Simulation summary

With r2SCAN, we obtain for ScZrP (P-62m) a nearest neighbours (Sc–P) of 2.59 Å and a nearest neighbours (Zr–P) of 2.85 Å.
With r2SCAN+rVV10, we obtain for WTe3SeBr (P-1) a nearest neighbours (W–Se) of 2.57 Å, a nearest neighbours (Te–Se) of 2.68 Å, a nearest neighbours (Te–Te) of 2.68 Å and a nearest neighbours (Te–Br) of 2.83 Å.
With r2SCAN+rVV10, we obtain for monoclinic Ba3SSe2 (#15) a nearest neighbours (Ba–S) of 3.21 Å and a nearest neighbours (Ba–Se) of 3.27 Å.
Calculations on hexagonal Ge3Sr7 (#186) with r2SCAN yield a nearest neighbours (Sr–Ge) of 3.14 Å.